DFT results

[rev-vdW-DF2] bilayer of α-In2Se3-type In2S3 (fourfold side down) on α-In2Se3-type In2S3 (fourfold side up) midway between AcBbA BcCaB and AcBbA CaAbC stacking, under a vertical pressure of 8 GPa, sites lettered from the bottom, anions in capitals (remark: not checked against measurements; a layer's own planes slip at some shifts, so it may keep its form only by symmetry): energy (enthalpy) relative to AcBbA BcCaB stacking = 92.81 meV per unit cell, d_int (distance between the layers' facing atomic planes) = 2.419 Å